* Al3Li12Si4 in I-43d, no. 220: r²SCAN rms electron velocity at the Fermi level 3.83 10⁵ m/s, plasma frequency along the a axis 2.74 eV, plasma frequency along the b axis 2.74 eV, intraband plasma frequency for c-axis polarisation 2.74 eV
* rock-salt NbC in Fm-3m: r²SCAN rms electron velocity at the Fermi level 8.55 10⁵ m/s, plasma frequency along the a axis 7.71 eV, plasma frequency along the b axis 7.71 eV, intraband plasma frequency for c-axis polarisation 7.71 eV